crystal & symmetry & system & functional & result \\
\hline
C2H6Hg2O6Se2 & C2/c & at 6 GPa & HSE06+D3 & a-axis lattice constant 14.23 Å; lattice constant b 8.043 Å; cell parameter along the c axis 8.606 Å; ρ 5.751 g/cm³; mean nearest-neighbour distance 1.465 Å; mean Se-site bond distance (CN = 3) 1.636 Å \\
BiSb3S2Se2Te2 & Pm & -2.4% uniaxial deformation along [100] & HSE06+D3 & a-axis lattice constant 6.890 Å; lattice constant b 4.090 Å; cell parameter along the c axis 10.50 Å; ρ 6.090 g/cm³; mean nearest-neighbour distance 2.765 Å; min. Se–1NN distance 2.939 Å \\